MACE-MPA-0+D3(BJ) (machine-learned potential) run on ScInO₃ in R3c finished: shear modulus (Hill average) = 73.28 GPa, Young's modulus (Hill average) = 192.2 GPa, elastic constant C11 = 283.4 GPa, elastic constant C12 = 141.7 GPa, elastic constant C13 = 110.9 GPa, elastic constant C33 = 242.9 GPa
GGA-PBEsol run on Ca2HfGeO6 in Fm-3m finished: shear modulus (Hill average) = 86.56 GPa, Young's modulus (Hill average) = 225.2 GPa, elastic constant C11 = 356.0 GPa, elastic constant C12 = 104.9 GPa, elastic constant C44 = 67.24 GPa, highest zone-centre vibration of the computed cell = 893.0 cm⁻¹
PET-OMAD-S (machine-learned potential) run on zinc-blende CdTe finished: shear modulus (Hill average) = 13.66 GPa, Young's modulus (Hill average) = 36.88 GPa, elastic constant C11 = 51.67 GPa, elastic constant C12 = 35.43 GPa, elastic constant C44 = 19.36 GPa, Poisson's ratio (Hill average) = 0.349 [lab value: shear modulus 14.2 GPa, Young's modulus 37 GPa (zincblende), C11 53.5 GPa (cubic), C12 36.8 GPa (298 K), C44 20.4 GPa (cubic), Poisson's ratio 0.4]
PET-OMAD-S (machine-learned potential) run on MgZn₃Se₄ in P-43m finished: shear modulus (Hill average) = 23.49 GPa, Young's modulus (Hill average) = 61.98 GPa, highest zone-centre vibration of the computed cell = 296.4 cm⁻¹, energy of mixing from ZnSe and MgSe in the F-43m structure = 11.89 meV/atom, Poisson's ratio (Hill average) = 0.319, longitudinal speed of sound in a polycrystal = 4.300 km/s